{"formula": "cassiterite (tin dioxide)", "case": "molybdenum on the tin site (MoSn), q = 0, S = 1, near-C2h point group", "xc": "DD-PBE0 on HSE06 geometries", "spin population summed over all Mo atoms [electrons]": 1.62, "spin population summed over all O atoms [electrons]": 0.32, "spin population summed over all Sn atoms [electrons]": 0.06}
{"formula": "tetragonal titanium trialuminide", "sg": "I4/mmm, No. 139", "case": "V_Ti–Br complex, 3 Ti and 9 Al around Br, one Al hop giving V_Al + Al_Ti, vacancy E_f included, Br uptake from HBr with H2 evolution, removed Ti relative to its elemental phase", "xc": "PBEsol on rescaled r2SCAN geometries", "remark": "not checked against measurements", "dissolution energy neglecting zero-point vibrations [eV]": 3.65, "dissolution energy with r2SCAN zero-point correction [eV]": 3.65}
{"formula": "otherwise hydrogen-terminated Si(110) surface", "case": "band of the Si-Cl stretch of Cl bonded to Si (mixed with the motion of the slab's own bonds; one mode per cell) at the reacting site after the step BCl3(g) → BCl2* + Cl* (at two bonded surface atoms (bare Si and bare Si)), in-plane cell area of 1.3 nm²", "xc": "PBEsol", "remark": "the product may have lower forms", "harmonic frequency [1/cm]": 501}
{"formula": "amorphous InGaZnO_x (In/Ga/Zn molar ratio 3/1/1)", "case": "Zn atom (bonded to 4 O; 3.94 Å from the defect) at an O vacancy (charge +2; the missing O was bonded to 3 In and 1 Zn; nearest metals In at 2.2 Å, In at 2.4 Å, Zn at 2.7 Å, In at 2.7 Å and Zn at 2.9 Å)", "xc": "LAK on r2SCAN geometries", "remark": "such values missed their lab check; a learned potential made the glass", "⁶⁷Zn quadrupolar coupling constant C_Q [MHz]": 14.9}